Simulation summary

Crystal & Symmetry & System & Method & Remark & Result \\
\hline
Co$_2$SbPO$_6$ & Cmcm, No. 63 & - & PET-OMat-S (machine-learned potential) & not the ground state & lowest zone-center optical phonon frequency (negative if imaginary) -33.31 cm^-1 \\
Ni$_4$BSi & P4/mmm, No. 123 & - & GGA-PBEsol & without LO-TO splitting & highest Γ-point phonon frequency 517 cm^-1 \\
NiFe$_{13}$ & Amm2, No. 38 & -1.5% biaxial strain in the (100) plane & r²SCAN & doubtful: it relaxed to a cell whose proportions differ from the given one's by over 8% & calculated energy gap 0.00 eV \\
HfGeN$_2$O & Cc, No. 9 & -0.5% biaxial strain in the (001) plane & TASK & doubtful & hole effective mass (harmonic mean over directions) 2.952 m₀ \\
Pt$_6$CrMo & P4/mmm, No. 123 & - & BEEF-vdW & - & net magnetization 0.55 Bohr magnetons per atom \\
Cu$_2$CaO$_3$ & Cmmm, No. 65 & - & MACE-MPA-0 (machine-learned potential) & - & average volume per atom 12.2 A^3/atom \\
PtSnS$_4$ & P$\bar{4}$m2, No. 115 & - & r²SCAN & - & average volume per atom 22.1 A^3/atom \\
ordered Mo$_{0.25}$W$_{0.75}$Rh$_2$ & Pm, No. 6 & - & r²SCAN & - & average volume per atom 14.2 A^3/atom \\
C$_{12}$H$_4$I$_4$O$_2$S$_4$ & P$\bar{1}$, No. 2 & at 3 GPa & r2SCAN+D3(BJ) & - & maximum first-shell bond length around hydrogen 1.077 Å; ΔV/V -12.90 % \\
MnGaLi$_2$Se$_4$ & P2/m, No. 10 & on the lattice of Li2ScMnSe4 & PBEsol+DMFT & - & largest screened d-shell local moment in the paramagnetic phase 4.042 Bohr magnetons; largest instantaneous d-shell magnetic moment 4.152 Bohr magnetons \\
NiTa$_2$ & I4/mmm, No. 139 & - & r²SCAN & - & elastic stiffness constant C$_{44}$ 59.70 GPa \\
CoMnLaP$_2$ & F222, No. 22 & - & MACE-MPA-0 (machine-learned potential) & - & bulk modulus B$_0$ 96 GPa \\